formula, space group, case, method, remark, result
"hydroxylated anatase TiO2(001), with 4.7 terminal OH per nm²", -, "C atom (in C9H21O6Ti; bonded to 2 O and 2 C) of the adsorbed product of the step O-Ti(OiPr)3* + O3 → O-Ti(OiPr)2(OCMe2-OOOH)* (earlier: Ti(OiPr)4 binds at O-H and loses OiPr as iPrOH), coverage 0.78 per nm²", r²SCAN on r²SCAN+rVV10 geometries, the real surface's full reconstruction is left out; the product may have lower forms, "Bader atomic charge q(C) in the electronic ground state 1.03 e; net Bader charge of the core-ionized carbon atom, core-hole charge included -0.05 e; gain in QTAIM electron population of the adsorbate due to the core hole (exaggerates the charge transfer) 0.14"
InGaZnO₄, "P2/m, No. 10", "Li-on-Zn substitution complexed with a F-on-O substitution (Li_{Zn}–F_{O}), Ga and Zn ordered in rows, charge 0, on the O site with 1 Zn at 1.98 Å and 3 In at 2.15 to 2.17 Å, atom: F with 1 Li at 2.10 Å and 3 In at 2.27 to 2.29 Å, part of the defect", r²SCAN, -, ground-state q_Bader(F) -0.81 e
O_Si defect 3.1 Å beneath the Ni-terminated (100) surface of δ-Ni₂Si, -, "lattice parameters b < a < c, O moves off the lattice site on relaxation", r²SCAN+rVV10 on rescaled rev-vdW-DF2 geometries, the same calculation in rev-vdW-DF2 missed its lab check on pure metals; the clean slab may be magnetic, "substitution energy of O for Si (O referenced to gas-phase H₂O minus H₂, Si to solid Si) 3.96 eV"
Al–O bond cleavage in Al(OH)₂(H₂O)-OAl(OH)₂(H₂O) (Al₂O₃ cluster model) by acetic acid in aqueous solution, -, "3 additional explicit water molecules, 1 M etchant, pathway in which the metal first binds the incoming group", ωB97M-V/SMD//B3LYP-D4, "this method missed its lab check; the metal has fewer neighbors than in many solids, so may react far more easily than its film; the metal may hold too few waters; ωB97M-V's barriers on metals are below measured ones; forms with a further bridge, which can be much lower, were left out", largest free energy barrier at 25 °C measured from the reactants or any preceding minimum 54.7 kJ/mol; lg(k/s⁻¹) per bond from Eyring theory at 25 °C and c(etchant) = 1 mol/L 3.2
a shorted capacitor of tetragonal (P4mm) BaTiO3 (001) between Ir(001) electrodes, -, "16 cation planes thick, ending in TiO2 below and BaO above, fcc Ir strained to fit the film, abrupt single-domain model, at the top electrode", RPBE on r²SCAN+rVV10 geometries, "the same calculation in r2SCAN+rVV10 missed its lab check; carriers spilled into the film in r2SCAN+rVV10, so barriers and fields reflect a pinned band edge, not the interface; includes any change in the interface's bonding", Φ_n(P away from electrode) − Φ_n(P toward electrode) -0.90 eV
nickel grain boundary diffusion in fcc copper at the Σ9 (221)[1-10] symmetric tilt GB, -, -, GGA-PBEsol, the same calculation in r2SCAN missed its lab check, "E(substitutional Ni) − E(most stable Ni state there) 0.00 eV; relative energy of the substitutional Ni–vacancy pair on Cu sites, referenced to the most stable Ni state there 0.69 eV; ΔE_int for Ni (interstitial or interstitialcy, relative to the most stable Ni state there) 0.98 eV"
PF₃(ads) on O-precovered Mo(110) with an O areal density of 6.8 × 10^14 cm⁻², -, surface cell area 1.75 nm², r²SCAN+rVV10//rev-vdW-DF2, the same calculation in rev-vdW-DF2 missed its lab check on clean surfaces, E_ad (negative = bound) -1.75 eV
amorphous In-Ga-Zn oxide (In:Ga:Zn = 2:1:1), -, "In atom (with a share of the trapped electrons; neighbours O at 2.09, 2.26 and 2.32 Å; nearest metal Zn at 2.60 Å; 3.84 Å from the defect) at interstitial H (charge -1; as a hydroxyl; nearest metals Ga at 2.4 Å, Zn at 2.5 Å, In at 2.6 Å, Zn at 2.7 Å and Ga at 3.1 Å)", r²SCAN, "such values missed their lab check, which had only other elements; a learned potential made the glass; metals trap two of the electrons, and in HSE06 such forms are almost never as stable as charge +1; includes a lasting rearrangement of the glass", indium-115 quadrupolar coupling C_Q -443 MHz; electric field gradient asymmetry parameter 0.15
"methylated a-SiO₂ representing SiOCH, with surface densities of 2.8 nm⁻² for Si-CH₃ and 1.4 nm⁻² for OH", -, "methoxytrimethylsilane adsorbed, 1.45 nm² supercell", rev-vdW-DF2//r²SCAN+rVV10, not checked against measurements; one patch of a glass that a learned potential made; the slab may have a lower form, "adsorption energy for molecular (undissociated) adsorption, negative if favourable -0.85 eV"
amorphous oxide with a metal composition of In:Ga:Zn = 10:1:1, -, "O atom (neighbours In at 2.16 Å (which has 6 O), In at 2.19 Å (5 O), In at 2.21 Å (5 O), In at 2.41 Å (6 O); 1.77 Å from the defect) at an O vacancy (charge +2; the missing O was bonded to 3 In; nearest metals In at 1.7 Å, In at 2.3 Å, In at 2.4 Å, In at 3.1 Å and In at 3.3 Å)", r²SCAN, "not checked against measurements; a learned potential made the glass; includes a lasting rearrangement of the glass; without the cell's charged background, about 0.2 eV higher per unit of positive charge; with the core hole its sign may differ", initial-state O 1s core-level shift (CLS) from the mean O binding energy in the defect-free film 0.42 eV; initial-state chemical shift of the O 1s XPS binding energy from the same atom's defect-free value 0.65 eV
the gas-phase dissociation Ru(O2CH) → Ru + O2CH, -, -, PBE0-D3(BJ)//ωB97X-D3(BJ), not checked against measurements; an atom's spin-orbit lowering may be too small, energy required to break the bond at T = 0 K 3.55 eV
the gas-phase abstraction MoO2Br2 + SiCl3 → MoO2Br + SiBrCl3, -, -, PW6B95-D3(BJ)//ωB97X-D3(BJ), the same calculation in ωB97M-V missed its lab check on activation energies, activation enthalpy at 298 K relative to the separated reactants on the doublet surface -16.9 kJ/mol
Ruddlesden-Popper Sr₃Ti₂O₇ with 2 Sr replaced by La and 2 Ti replaced by Sc per 2 formula units, -, "lowest-energy configuration found, relaxed to zero stress, space group P-1", r²SCAN+rVV10, not checked against measurements, ⟨Sc–X⟩ bond length 2.072 Å; shortest Sc–ligand distance 2.052 Å; CN_eff(Sc) 5.9; max. Sc displacement from ideal site 0.03 Å; max. O displacement from ideal site 0.35 Å
W₂N, "I4₁/amd, No. 141", r2SCAN-optimized geometry, PBEsol + Boltzmann transport with a constant mean free path, the same calculation in r2SCAN missed its lab check; the lattice has imaginary phonons at 295 K in one or more functionals, "ordinary R_H (B ∥ a, B → 0, 295 K) -2.25 ×10⁻¹⁰ m³/C; low-field ordinary R_H (295 K, H ∥ c) -1.42 ×10⁻¹⁰ m³/C; ordinary Hall coefficient R_0 in the weak-field limit at 295 K, averaged over directions (negative for electron-like carriers) -1.97 ×10⁻¹⁰ m³/C"
sapphire (Al₂O₃), -, "As-on-Al substitution (As_{Al}), zero net charge", HSE06 (partly with r²SCAN force constants) + T-matrix, not checked against measurements, ν_res for phonon scattering 4.7 THz
an isolated pair of neutral P and Sn atoms, -, "lowest electronic state found, spin-unrestricted", scalar-relativistic r²SCAN, -, net number of unpaired spins at a separation of 2 Å 1; net number of unpaired spins at a separation of 2.2 Å 1
gaseous AlFI2, -, name: fluorodiiodoaluminium, CCSD(T)//ωB97X-D3(BJ), -, vertical ionisation energy (VIE) 10.00 eV; adiabatic IP 9.80 eV
reaction Ir(MeCp)(cod)* → Ir(cyclo[C(CH2)CHCHCHCH])(cod)* + H* on Ir(111) precovered with 0.6 (MeCp) per nm², -, "1.61 nm² cell, cod: 1,5-cyclooctadiene", r²SCAN+rVV10//rev-vdW-DF2, the same calculation in rev-vdW-DF2 missed its lab check on clean surfaces' barriers, activation barrier relative to the adsorbed reactant 0.67 eV
"fluorinated (110) surface of rutile SnO₂ bearing 4.7 terminal and 4.7 bridging F atoms per nm², following uptake of 1.6 HF molecules per nm²", -, 1.29 nm² surface cell, r²SCAN+rVV10, from a provisional projection; sensitive to the slab's thickness, "bond-averaged F-H ICOHP for added F atoms with H coordination number 1 -9.24 eV; mean ICOBI per F–H bond, added F with 1 H neighbours 0.66"
Mo(CO)₆ on a-Si₃N₄ with 4.3 NH₂ and 4.3 NH per nm², -, "coverage 0.86 per nm², reacted: MoC6H2NO6 (with NH2 from the surface, on Si)", r²SCAN+rVV10, "not checked against measurements; one small patch, and a learned potential made the glass; the surface is metastable, as it has a lower form; other products may be lower", reactive adsorption energy relative to the gas-phase molecule (negative = exothermic) -0.61 eV
zinc-blende CdS, -, "Er-on-Cd substitution (Er_{Cd}), at the chemical-potential limit giving the lowest formation energy, Δμ(Er) = -3.51 eV, Δμ(Cd) = 0 eV (elemental references)", r²SCAN with HSE06 band edges + a hydrogenic model with r²SCAN's band mass, the guest's 4f shell is frozen; not checked against measurements, "E_f(q = 0, E_F = E_VBM) 1.15 eV"
polar orthorhombic (Pca21) ZrO₂ with Ta on 3.12% of the cation sites and N on 1.56% of the anion sites, -, "unstressed, disorder represented by a single Zr₃₁TaO₆₃N quasirandom cell", r²SCAN, not checked against measurements, B_H 205 GPa; G_VRH 107 GPa
amorphous oxide with a metal composition of In:Ga:Zn = 3:1:2, -, "Zn atom (bonded to 4 O; 2.38 Å from the defect) at interstitial H (charge -1; as a hydroxyl; nearest metals Zn at 2.4 Å, Zn at 2.4 Å, Zn at 2.6 Å, In at 2.6 Å and In at 2.7 Å)", r²SCAN, "not checked against measurements; a learned potential made the glass; it may ionize in a larger cell; metals trap two of the electrons, and in HSE06 such forms are almost never as stable as charge +1; without the cell's charged background, about 0.2 eV higher per unit of positive charge; with the core hole its sign may differ", initial-state Zn 1s core-level shift (CLS) from the mean Zn binding energy in the defect-free film 0.10 eV; initial-state chemical shift of the Zn 1s XPS binding energy from the same atom's defect-free value 0.06 eV
gas-phase DI channel e⁻ + LaCl₃(NH₃) → 2e⁻ + LaCl₂(NH₃)⁺ + Cl, -, -, PBE0-D3(BJ)//ωB97X-D3(BJ), not checked against measurements, thermochemical threshold at 0 K 10.68 eV
Ni on W(100) in pseudomorphic registry, -, -, rev-vdW-DF2, the same calculation in r2SCAN+rVV10 missed its lab check on wetting; the program warned about an electronic state, "per-atom atomization energy of the first adsorbed monolayer, to free atoms and the bare substrate 5.68 eV"
decomposition of adsorbed CH₃NCH to adsorbed CH₂NCH and adsorbed H on the nitrogen-terminated (10-11) face of ε-TaN, -, -, rev-vdW-DF2, -, "C-H separation at the saddle point for the dissociating bond 1.44 Å; ν_imag of the transition state (magnitude, slab frozen) 1317 cm^-1; net Bader charge of the adsorbate at the transition state -1.14 e; zero-point energy correction to the forward activation energy -0.14 eV"
ion-pair production in the gas phase (e + SiCl(NH₃) → Si(NH₃)⁺ + Cl⁻ + e), -, -, PBE0-D3(BJ)//ωB97X-D3(BJ), not checked against measurements, thermochemical threshold at 0 K 7.29 eV
gas-phase reaction Al(OiPr)3 + H2O → Al(OH)(OiPr)2 + iPrOH, -, -, ωB97M-V//PBE0-D3(BJ), not checked against measurements, "heat of reaction at 298 K (ΔH, negative if exothermic) 2.3 kJ/mol; reaction Gibbs free energy at 298 K and 1 bar -11 kJ/mol; reaction Gibbs free energy at 500 K and 1 bar -23 kJ/mol; reaction Gibbs free energy at 700 K and 1 bar -35 kJ/mol"
gas-phase dissociative electron attachment e⁻ + MoCl2(PMe3) → MoCl(PMe3) + Cl⁻, -, -, ωB97M-V//ωB97X-D3(BJ), not checked against measurements, thermochemical threshold at 0 K 0.54 eV
pristine C54-TiSi₂(001), -, "reaction MoOF4 → MoOF3* + F*, lateral cell area 1.57 nm², under 10 Pa of gas", transition-state theory on optB88-vdW//r²SCAN+rVV10, "r2SCAN+rVV10 missed its lab check on sticking probabilities; a lower, reacted state exists; an upper limit; no saddle was found; the slab has a lower form", log10 of the reaction probability at 250 °C 0.0
pair of neutral Co and Sb atoms in vacuum, -, "lowest-energy electronic solution found, head-on encounter, energy as E_CM", scalar-relativistic PBE0, not checked against measurements, r_min at 1 eV 1.892 Å; r_min at 3 eV 1.786 Å; r_min at 10 eV 1.596 Å; r_min at 30 eV 1.368 Å; r_min at 100 eV 1.100 Å; r_min at 300 eV 0.860 Å
Br atom loss from gaseous SnClBr₂ to form SnClBr, -, -, PBE0-D3(BJ)//ωB97X-D3(BJ), not checked against measurements, energy required to break the bond at T = 0 K 1.49 eV